Simulation summary

With LAK on r²SCAN geometries, we obtain for an O atom (bonded to 3 In; to 4 In without the defect; 3.21 Å from the defect) at an O vacancy (charge 0; the missing O was bonded to 2 In and 2 Zn; nearest metals In at 1.6 Å, In at 1.9 Å, Zn at 2.4 Å, Zn at 3.1 Å and Ga at 3.6 Å) in amorphous InGaZnO4 of low density (5.53 g/cm³) (remark: such values missed their lab check; a learned potential made the glass) a quadrupole coupling C_Q of ¹⁷O of 2.52 MHz. Calculations on the reaction [C4H9S]* + HfI4 → I* + [C4H9S]HfI3 at a full inhibitor layer of butanethiol (bound by BuSH + OH* → C4H9S* + H2O; 3.3 per nm²) on amorphous HfO2 with 6.7 OH per nm² (1.19 nm² cell) with HSE06-D3(BJ)//r²SCAN+rVV10 (remark: not checked against measurements; from a constrained structure, not a true saddle; one patch of a glass that a learned potential made) yield a transition-state energy (relative to the separated reactants) of -0.98 eV and an activation barrier (from the adsorbed state) of 0.71 eV. With HSE06, we obtain for a C_i center in monoclinic Ga2O3 (global-minimum configuration found for each charge state) (remark: not checked against measurements) a relaxation volume (charge 0) of 13.4 Å³, a slope of the formation energy with tensile biaxial strain in the (001) plane (charge 0) of -188 meV/% and a slope of the formation energy with tensile strain under uniaxial stress along [100] (charge 0) of -27 meV/%. With PBEsol on rescaled r²SCAN geometries, we obtain for a suspended (110)-oriented film, 2.34 nm in thickness, of Ta [#229] (10-layer slab) (remark: not checked against measurements) an excess energy over the bulk crystal (0 K) of 0.247 eV/atom and an excess energy per nominal surface area (0 K) of 2.59 J/m².